DFT results

intermetallic MgYCu2 (Fm-3m) | rev-vdW-DF2 (remark: doubtful: it includes the strain energy of another functional's geometry) | ΔH_f -0.23 eV per atom
Cs2TaSI5 (I4mm), substitutional bromine on the sulfur site (Br_S), 1 in 4 | HSE (remark: doubtful: it includes the strain energy of another functional's geometry) | substitution energy -0.21 eV
tin platinum oxide SnPtO4 (C2/m) | HSE06+D3 | average interlayer distance d 4.314 angstrom
americium oxychloride (AmOCl) (P4/nmm), neutral chlorine vacancy (V_Cl), 24-atom cell | HSE12 | total magnetic moment per cell 49 μ_B | highest spin magnetic moment among all atomic sites 5.507 μ_B
PdTl2Br2Cl4 (I4/mmm), (101) surface, 11.3 Å film | SevenNet-l3i5 (machine-learned potential) | surface formation energy 0.02 J/m²
NiAuIn2 (P-3m1), (10-10) surface, 7.2 Å film | HSE (remark: doubtful) | E_vac − E_F 3.91 eV
ordered Ag4Al1.5Ga1.5 (Pm) | r²SCAN | mass density 8.139 g/cm3 | average nearest-neighbor distance 2.779 angstrom | a-axis length 5.053 angstrom | cell parameter along the b axis 2.956 angstrom | unit-cell parameter c 15.85 angstrom | interaxial angle β in the conventional cell 96.37 degrees
intermetallic V2Rh3 (Immm), (001) slab, 20.6 Å film | r2SCAN+SOC | E_vac − E_F 4.21 eV
intermetallic ZrPdIn2 (P4/mmm) | rev-vdW-DF2 | D(E) averaged from about 0.2 eV below to about 0.2 eV above E_F 0.433 states/eV per atom | avg. Fermi velocity v_F 5.892 10⁵ m/s
PtPdTe3Se (P3m1), two-dimensional (2D) nanosheet, 1 layer | rVV10 | calculated energy gap 0.00 eV
intermetallic MgHfPt14 (P4/mmm) | r2SCAN+SOC | D(E) averaged from about 0.4 eV below to about 0.4 eV above E_F 0.954 states/eV per atom
Mo2WAl (P4/mmm) | r²SCAN | cell volume per atom 15.5 Å³/atom
La2ScTe2S2 (I4/mmm), (100) slab, 11.9 Å film | r²SCAN (remark: doubtful) | D(E) averaged from about 0.2 eV below to about 0.2 eV above E_F 0.474 states/eV per atom
strontium platinum tin arsenide SrPt2SnAs (P2_1/m) | r²SCAN | smallest interatomic separation 2.494 angstrom
ordered Ta0.5Nb0.5Co2 (P-6m2), neutral niobium vacancy (V_Nb), 36-atom cell | r²SCAN | mean radial shift ⟨Δr⟩ of the defect's first neighbours (negative if inward) -0.049 angstrom | greatest distance moved by any host atom 0.212 angstrom
intermetallic IrAl3 (#194), Bi substitutional on Ir, dopant: Bi, 5.56% | r²SCAN | D(E) averaged from about 0.4 eV below to about 0.4 eV above E_F 0.217 states/eV per atom